ωB97X-D3(BJ) predicts that the product complex of the gas-phase reaction Hf(CH3)2Cp2 + SiH(NH2)3 → HfH(CH3)2Cp + Si(NH2)3(cyclo[CHCHCHCHCH]) (singlet; second reactant: a molecular model of a hydride on nitride; surface modeled: silicon nitride) has a r_Hf–C (bond cleaved in the reaction) of 4.27 Å, a hafnium-carbon bond order from Mayer analysis for the bond that the reaction breaks of 0.00, a r_Si–H (bond cleaved in the reaction) of 2.70 Å, a silicon-hydrogen bond order from Mayer analysis for the bond that the reaction breaks of 0.07, a r(Hf–H) for the bond made in the reaction of 1.92 Å and a Mayer bond order (MBO) of the Hf–H bond created during the reaction of 0.92.